{"formula": "selenium (Se)", "sg": "R-3, rhombohedral", "xc": "r2SCAN+D3(BJ)", "density [g/cm³]": 4.788, "mean distance to the nearest neighbour [Å]": 2.367, "lattice constant a [Å]": 11.26, "lattice constant c [Å]": 4.488, "shortest distance from Se to another atom [Å]": 2.367, "experiment": "density 4.71 g/cm³ (rhombohedral Se6 (cyclohexaselenium), 293 K, X-ray density, X-ray diffraction), a = 11.4 Å (rhombohedral, X-ray diffraction)"}
{"formula": "GaNi9Ge2", "sg": "P-3m1, trigonal", "xc": "r2SCAN", "density [g/cm³]": 9.316, "mean distance to the nearest neighbour [Å]": 2.493, "lattice constant a [Å]": 5.000, "lattice constant c [Å]": 6.119, "mean distance from Ge to its 12 nearest neighbours [Å]": 2.499, "mean distance from Ga to its 12 nearest neighbours [Å]": 2.501}
{"formula": "Hf4GeC3", "sg": "Pm-3m, cubic", "xc": "r2SCAN", "density [g/cm³]": 11.95, "mean distance to the nearest neighbour [Å]": 2.427, "lattice constant a [Å]": 4.854, "mean distance from C to its 6 nearest neighbours [Å]": 2.427, "mean distance from Ge to its 6 nearest neighbours [Å]": 2.427}
{"formula": "ZnLaSi", "sg": "P63/mmc, hexagonal", "xc": "PBEsol", "density [g/cm³]": 5.920, "mean distance to the nearest neighbour [Å]": 2.685, "lattice constant a [Å]": 4.174, "lattice constant c [Å]": 8.639, "mean distance from the La site to its 12 nearest neighbours [Å]": 3.236}